DFT results

Within DFT-r2SCAN, neutral interstitial tellurium (Teᵢ) in MgMnO₆Te (P312) (simulation box of 27 atoms) (remark: not the ground state) is found to have a total spin moment ms of the cell of 7 Bohr magnetons and a largest single-site spin moment (m_max) of 2.371 Bohr magnetons.
Within r2SCAN+rVV10, tin on the arsenic site (Sn_As) in As₂CaK₂Mg (P4̄m2) (1/8 substitution) is found to have a total spin moment ms of the cell of 1 Bohr magnetons and a largest single-site spin moment (m_max) of 0.371 Bohr magnetons.
Within DFT-PBEsol, a neutral indium vacancy defect (v_In) (site 2 of 3) in GaIn₃N₅Sc (R3m) (simulation box of 30 atoms) is found to have a total spin moment ms of the cell of 3 Bohr magnetons and a largest single-site spin moment (m_max) of 0.606 Bohr magnetons.
Sulfur on the bromine site (S_Br) (next to 2 Mg and 1 Ni) in Br₆Mg₂Ni (C2/m) (1/18 substitution) was studied in rVV10, where its total spin moment ms of the cell equals 5 Bohr magnetons and its largest single-site spin moment (m_max) equals 1.412 Bohr magnetons.
Thallium on the mercury site (Tl_Hg) in Cs₂HgK₂Sb₂ (R3̄m) (1/4 substitution) was studied in BEEF-vdW, where its total spin moment ms of the cell equals 0.926 Bohr magnetons and its largest single-site spin moment (m_max) equals 0.063 Bohr magnetons.
Within DFT-r2SCAN, neutral antisite scandium on the bismuth sublattice (Sc_Bi) (3-fold site) in Ba₃Bi₄Sc₂ (C2/m) (simulation box of 27 atoms) is found to have a total spin moment ms of the cell of 4 Bohr magnetons and a largest single-site spin moment (m_max) of 0.939 Bohr magnetons.
Nitrogen on the oxygen site (N_O) (site 1 of 2) in trirutile Bi₂MgO₆ (1/24 substitution) was studied in DFT (LDA), where its total spin moment ms of the cell equals 0.938 Bohr magnetons and its largest single-site spin moment (m_max) equals 1.022 Bohr magnetons.
Within DFT-PBEsol, As substituting for O (site 1 of 3) in Sr2MgMoO6 (P-1) (1 in 18) (remark: doubtful) is found to have a total spin moment ms of the cell of 0.500 Bohr magnetons and a largest single-site spin moment (m_max) of 0.198 Bohr magnetons.
Within DFT-r2SCAN, Br substituting for O (site 5 of 5) in β-V2O5 (P21/m) (1 in 20) is found to have a total spin moment ms of the cell of 1 Bohr magnetons.
Within DFT-r2SCAN, a neutral Hg-on-Al antisite in KHg2AlS4 (I222) (32-atom cell) is found to have a total spin moment ms of the cell of 1 Bohr magnetons and a largest single-site spin moment (m_max) of 0.144 Bohr magnetons.
Within DFT-PBEsol, a neutral H vacancy in Cs3CoH6 (Fm-3m) (30-atom cell) is found to have a total spin moment ms of the cell of 1 Bohr magnetons and a largest single-site spin moment (m_max) of 0.610 Bohr magnetons.
Sulfur on the antimony site (S_Sb) (site 6 of 7) in Al₆AsIn₂Sb₇ (P3m1) (1/28 substitution) was studied in DFT-r2SCAN (remark: doubtful: the moment doesn't fit the electron count, so bands are partly filled on this k-mesh), where its total spin moment ms of the cell equals 0.556 Bohr magnetons and its largest single-site spin moment (m_max) equals 0.037 Bohr magnetons.
Within DFT-r2SCAN, vanadium on the copper site in 2H-CuO₂Y (1/8 substitution) is found to have a total spin moment ms of the cell of 2 Bohr magnetons.
Al substituting for Ni in Ni2GeO4 (Fd-3m) (1 in 8) was studied in PBEsol+SOC, where its total spin moment ms of the cell equals 13.02 Bohr magnetons, its largest single-site spin moment (m_max) equals 1.501 Bohr magnetons and its largest magnitude of the atomic orbital moment μL equals 0.140 Bohr magnetons.
Phosphorus on the oxygen site (P_O) (site 3 of 4) in hexagonal GaO₃Y (P6₃cm) (1/18 substitution) was studied in DFT-r2SCAN, where its total spin moment ms of the cell equals 1 Bohr magnetons and its largest single-site spin moment (m_max) equals 0.304 Bohr magnetons.
Within DFT-r2SCAN, tungsten on the scandium site (W_Sc) in 2H-CuO₂Sc (P6₃/mmc) (doped with 12.5% tungsten) is found to have a total spin moment ms of the cell of 3.001 Bohr magnetons and a largest single-site spin moment (m_max) of 2.159 Bohr magnetons.
Tin on the sulfur site (Sn_S) in O₃S (P2₁/c) (1/8 substitution) was studied in optB86b-vdW, where its total spin moment ms of the cell equals 2 Bohr magnetons and its largest single-site spin moment (m_max) equals 0.728 Bohr magnetons.
Scandium on the tungsten site (Sc_W) in wolframite-type MgO₄W (1/4 substitution) was studied in vdW-DF-cx, where its total spin moment ms of the cell equals 3 Bohr magnetons and its largest single-site spin moment (m_max) equals 0.675 Bohr magnetons.
Lanthanum on the zirconium site (La_Zr) in S₃Zr (P2₁/m) (1/8 substitution) was studied in r2SCAN+D3(BJ), where its total spin moment ms of the cell equals 1 Bohr magnetons and its largest single-site spin moment (m_max) equals 0.071 Bohr magnetons.
Calcium on the potassium site (Ca_K) in AuK₂Na₃O₄ (C2/m) (1/6 substitution) was studied in DFT-PBEsol (remark: doubtful: the moment doesn't fit the electron count, so bands are partly filled on this k-mesh), where its total spin moment ms of the cell equals 0.563 Bohr magnetons and its largest single-site spin moment (m_max) equals 0.102 Bohr magnetons.
Within DFT (LDA), Ba₃Mn₃SSe₈Zn₃ (Cm) (distant dopant pair) (remark: not the ground state) is found to have a total spin moment ms of the cell of 30 Bohr magnetons and a largest single-site spin moment (m_max) of 4.562 Bohr magnetons.
Within mTASK, potassium on the strontium site (K_Sr) in BLiO₃Sr (P2₁/c) (1/4 substitution) is found to have a total spin moment ms of the cell of 1 Bohr magnetons and a largest single-site spin moment (m_max) of 0.174 Bohr magnetons.
A neutral indium vacancy defect (v_In) in CoIn₂O₄ (Fd3̄m) (simulation box of 28 atoms) was studied in r2SCAN+rVV10, where its total spin moment ms of the cell equals 15 Bohr magnetons and its largest single-site spin moment (m_max) equals 2.862 Bohr magnetons.
Within DFT-PBEsol, a neutral nitrogen vacancy defect (v_N) (next to 3 Ga and 1 Y) in AlGa₆N₈Y (P4̄2m) (simulation box of 32 atoms) (remark: doubtful) is found to have a total spin moment ms of the cell of 0.429 Bohr magnetons and a largest single-site spin moment (m_max) of 0.070 Bohr magnetons.
Within DFT (LDA), As substituting for O in scheelite-type CaMoO4 (I41/a) (1 in 16) is found to have a total spin moment ms of the cell of 1 Bohr magnetons and a largest single-site spin moment (m_max) of 0.524 Bohr magnetons.
Bismuth on the selenium site (Bi_Se) (site 1 of 2) in HfS₆Se₂Zr₃ (Cm) (doped with 12.5% bismuth) was studied in rVV10 (remark: doubtful), where its total spin moment ms of the cell equals 0.335 Bohr magnetons and its largest single-site spin moment (m_max) equals 0.090 Bohr magnetons.
Within MGGAC, a neutral calcium vacancy defect (v_Ca) in CaN₂Si (I4̄2d) (simulation box of 64 atoms) is found to have a total spin moment ms of the cell of 2 Bohr magnetons and a largest single-site spin moment (m_max) of 0.148 Bohr magnetons.
Phosphorus on the selenium site (P_Se) (site 4 of 4) in Ga₃SSe₂ (P3m1) (1/12 substitution) was studied in DD-RSH-CAM (remark: doubtful), where its total spin moment ms of the cell equals 1 Bohr magnetons.
Within AM05, zinc on the manganese site (Zn_Mn) in F₆Mn₂Sr (C2/m) (1/8 substitution) (remark: not the ground state) is found to have a total spin moment ms of the cell of 35 Bohr magnetons and a largest single-site spin moment (m_max) of 4.634 Bohr magnetons.
Within DFT (LDA), neutral antisite cadmium on the sodium sublattice (Cd_Na) (site 2 of 2) in CdCl₆Na₂Sn (R3) (simulation box of 30 atoms) is found to have a total spin moment ms of the cell of 1 Bohr magnetons and a largest single-site spin moment (m_max) of 0.689 Bohr magnetons.
Within optPBE-vdW, Al substituting for Hg in Ag2HgSiSe2Te2 (C2) (1 in 4) (remark: doubtful) is found to have a total spin moment ms of the cell of 0.337 Bohr magnetons and a largest single-site spin moment (m_max) of 0.027 Bohr magnetons.
A neutral gallium vacancy defect (v_Ga) (site 2 of 2) in AlGa₆InN₈ (P4̄m2) (simulation box of 32 atoms) was studied in DFT-PBEsol, where its total spin moment ms of the cell equals 3.001 Bohr magnetons and its largest single-site spin moment (m_max) equals 0.416 Bohr magnetons.